Calculated properties

With r2SCAN+D3(BJ), we obtain for S₂Se₂SnV (P3m1) (+0.8% equibiaxial strain in (0001)) a net magnetic moment μ of 0.17 μ_B/atom.
Calculations on AlGaO₆Ti₂ (R3) with GGA-PBEsol yield a net magnetic moment μ of 0.20 μ_B/atom.
Calculations on Ru3Co (Imm2) with revTPSS yield a net magnetic moment μ of 0.19 μ_B/atom.
Calculations on FeO₆Sr₂Ti (Fm-3m) (lattice fixed to that of Sr₂RuFeO₆) with r²SCAN yield a net magnetic moment μ of 0.40 μ_B/atom.